formula & symmetry & functional & result \\
\hline
rhombohedral NdPmN$_{2}$ & R$\bar{3}$m & r2SCAN+rVV10 & density 7.86 g/cm³; energy above competing phases 1 meV/atom \\
monoclinic LiVCl$_{3}$ & C2/m & r2SCAN+U+rVV10 & density 2.77 g/cm³; energy above competing phases 29 meV/atom \\
tetragonal ScNiBeN & P4/nmm & PBE & density 4.77 g/cm³; energy above competing phases 210 meV/atom; cohesive energy 5.45 eV/atom; states at Fermi level 0.33 per eV per atom \\
monoclinic BaYMn$_{2}$O$_{6}$ & C2/m & r²SCAN & density 6.24 g/cm³; energy above competing phases 57 meV/atom; cohesive energy 5.74 eV/atom; states at Fermi level 0.13 per eV per atom \\
TlCu2S2 & I4/mmm & r2SCAN+rVV10 & density 7.01 g/cm³; energy above competing phases -27 meV/atom; cohesive energy 3.71 eV/atom; states at Fermi level 0.50 per eV per atom \\
monoclinic Y$_{2}$MnCo$_{3}$ & C2/m & r²SCAN & density 6.95 g/cm³; cohesive energy 4.37 eV/atom; states at Fermi level 0.57 per eV per atom \\
hexagonal Mn$_{2}$FeS$_{3}$ & P6$_{3}$22 & r²SCAN & density 4.40 g/cm³; energy above competing phases 70 meV/atom; cohesive energy 4.19 eV/atom \\
rhombohedral NpCo$_{2}$ & R3m & r²SCAN & density 13.21 g/cm³; energy above competing phases 2 meV/atom; cohesive energy 4.66 eV/atom; states at Fermi level 1.23 per eV per atom \\